We ran DFT-PBEsol on V2Pb (space group I4/mmm) and found that its E_f is 0.22 eV atom⁻¹.
We ran DFT-r2SCAN on Ru2MoAl7Co intermetallic (space group No. 8) and found that its B0 is 160 GPa.
When TiIr3Ga2 (space group P4/mmm) (at 5 GPa) is calculated with DFT-HSE06, the ν_VRH is 0.318, the polycrystalline longitudinal elastic wave velocity vl is 5.321 km s⁻¹, the vt (polycrystal) is 2.749 km s⁻¹ and the elastic Debye temperature θD is 381.6 K.
We ran PET-OMat-S (machine-learned potential) on Ni3CoInBi intermetallic (space group No. 187) and found that its E_f is 0.18 eV atom⁻¹.
We ran optPBE-vdW on ytterbium iron hydride (Yb2FeH6) (space group No. 225) (remark: 4f levels left out) and found that its median photon energy hν for optical transitions is 7.127 eV.
When GaAl4P4As (space group I-4) is calculated with DFT-PBEsol, the vt (polycrystal) is 3.902 km s⁻¹ and the elastic Debye temperature θD is 469.6 K.
We ran SOGGA on HgCdSeTe (space group No. 156) and found that its E_f is -0.26 eV atom⁻¹.
We ran DFT-r2SCAN on Au2C2N2TeSe (space group No. 156) and found that its E_f is 0.50 eV atom⁻¹.
We ran MACE-MPA-0 (machine-learned potential) on CdZrO3 (space group Pnma) and found that its lowest Γ-point phonon frequency excluding acoustic modes (imaginary reported as negative) is -48.93 1/cm.
We ran OFR2 on SnSeO5 (space group No. 15) (remark: doubtful: it includes the strain energy of another functional's geometry) and found that its E_f is -0.96 eV atom⁻¹.
We ran AM05 on Hf4Rh4Sb3As (space group No. 215) (in the Ti4Rh4Sb3As lattice) and found that its calculated band-gap energy is 1.31 eV.
We ran MACE-MPA-0 (machine-learned potential) on Sc5Co4Pd intermetallic (space group No. 123) (-2% (001) biaxial strain) and found that its E_strain is 8.080 meV atom⁻¹ and its average in-plane stress (σxx + σyy)/2 (tensile > 0) is -4.076 GPa.
When CoAsO4 (space group No. 30) is calculated with mBEEF, the directional harmonic mean hole mass ⟨1/mh*⟩⁻¹ is 2.526 m_0.
We ran r2SCAN+rVV10 on barium zinc tungsten oxide (Ba2ZnWO6) (space group No. 225) and found that its calculated smallest direct gap is 3.416 eV.
Experimentally, ZrS3 (monoclinic, P21/m) has an optical gap of 2.17 eV (single crystal, optical transmission). We ran DD-r2SCANH on zirconium sulfide (ZrS3) (space group No. 63) and found that its calculated band-gap energy is 2.14 eV.
We ran DFT-r2SCAN on Nb8V (space group I4/mmm) (-2.4% uniaxial strain along [001], other dimensions held) and found that its average nearest-neighbor distance is 2.771 Å, its d_min(Nb–first shell) is 2.754 Å and its longest Nb bond length in the first coordination shell is 3.321 Å.
We ran r2SCAN+rVV10 on ordered Ta0.2Nb0.8 (space group No. 12) and found that its DOS within ~0.2 eV of EF is 1.405 states/eV per atom.
We ran DFT-r2SCAN on lead tin mercury sulfide (Pb2Sn2HgS5) (space group No. 8) and found that its electron effective mass is 0.31 m_0.
We ran DFT-r2SCAN on ordered Ta8Al0.5Ga0.5 (space group No. 12) (under 2.5 GPa) and found that its unit-cell parameter a is 10.25 Å, its b-axis length is 9.632 Å, its c is 6.801 Å, its ρ_calc is 15.68 g/cm^3, its average nearest-neighbor distance is 2.821 Å and its d_min(Al–first shell) is 2.823 Å.
When CoNi7Si2Ge2 (space group Pm) (at 5 GPa) is calculated with DFT-r2SCAN, the volume is 10.8 Å³ per atom.
We ran DFT-PBEsol on Ga5P2AsSb2 (space group I-4m2) and found that its onset of the high-absorption region (α ≥ 10/μm) is 1.616 eV, its power reflection coefficient at 589 nm is 42.19 %, its real part of the complex refractive index at 589 nm is 4.385, its k at 589 nm is 1.158, its real part of the complex refractive index at 193 nm is 0.954 and its k at 193 nm is 2.539.
We ran DFT-r2SCAN on Sc5As4S (space group No. 139) and found that its calculated band-gap energy is 0.00 eV.
When Ag2HfSO6 (space group No. 225) (under 10 GPa) is calculated with DFT-HSE06, the electron effective mass is 0.36 m_0.
We ran DFT-r2SCAN on Pb4Hg2S5Se (space group No. 156) and found that its electron effective mass is 0.13 m_0.